First-principles data

## BiIn3Ni2 (space group Fmm2, No. 42)
DFT-r2SCAN results
volume per atom: 19.2 A^3/atom